Simulation summary

Compound & System & Theory & Remark & ¹⁷O NMR quadrupolar coupling parameter C_Q [MHz] & η$_Q$ \\
\hline
amorphous In-Ga-Zn-O (In:Ga:Zn = 1:2:1) & O atom (bonded to 3 Ga; 3.02 Å from the defect) at an O vacancy (charge +2; the missing O was bonded to 1 In and 2 Ga; nearest metals Ga at 2.1 Å, Ga at 2.3 Å, In at 3.2 Å, In at 3.4 Å and Ga at 3.5 Å) & r2SCAN meta-GGA & such values missed their lab check; a learned potential made the glass; the structure isn't a minimum in HSE06; includes a lasting rearrangement of the glass & 4.96 & 0.68 \\